DFT results

Calculations on tetragonal Hf5PbBa4O15 (P4/mmm, no. 123) with PBE yield an effective mass of electrons of 1.00 m0.

With PBE, we obtain for La2LuAlO6 (Cm) an effective mass of electrons of 0.47 m0.

Calculations on tetragonal GaAl2BAs4 (P-42m, no. 111) ((001)-plane biaxial strain: +1.2%) with r²SCAN+rVV10 yield an effective mass of electrons of 0.21 m0.

With rVV10, we obtain for monoclinic SnGe3TeSe3 (Pm, no. 6) ((001) plane strained biaxially by +2.4%, remaining dimensions unchanged) (remark: doubtful) an effective mass of electrons of 0.26 m0.

Calculations on cubic Na4Br3Cl (Pm-3m, no. 221) with r2SCAN yield an effective mass of electrons of 0.35 m0.

Calculations on orthorhombic Na2GeO3 (Cmc2_1, no. 36) (under an applied pressure of 20 GPa) with AM05 yield an effective mass of electrons of 0.41 m0.

With LDA, we obtain for orthorhombic Ti2LaKO6 (Amm2, no. 38) (remark: doubtful) an effective mass of electrons of 0.54 m0.

With PBE, we obtain for orthorhombic NbCu3Se2S2 (Cmm2, no. 35) (remark: doubtful) an effective mass of electrons of 1.15 m0.

Calculations on trigonal GaAlP2 (P3m1, no. 156) with MS2 yield an effective mass of electrons of 0.29 m0.

With LDA, we obtain for dolomite-type MgB2SnO6 an effective mass of electrons of 0.69 m0.

With r2SCAN, we obtain for tetragonal NbScSr2O6 (P4/mmm, no. 123) (remark: doubtful) an effective mass of electrons of 0.46 m0.

With r2SCAN, we obtain for Ba3SnI8 (P3m1) an effective mass of electrons of 0.52 m0.

Calculations on a 2D slab of GaInSSe (-0.5% in-plane biaxial strain) with r2SCAN yield an effective mass of electrons of 0.24 m0.

Calculations on a sheet of InS (+1.2% uniaxial strain along a shortest lattice vector) with r2SCAN yield an effective mass of electrons of 0.26 m0.

Calculations on cubic TiZrBa2O6 (Fm-3m, no. 225) (+1% [110] uniaxial strain) with r2SCAN (remark: doubtful: the result may have an error that comes from the set-up or the analysis) yield an effective mass of electrons of 0.67 m0.

Calculations on tetragonal Cs2SiCl2F4 (I4/mmm, no. 139) ((110)-plane biaxial strain: -1%) with vdW-DF-C09 yield an effective mass of electrons of 0.57 m0.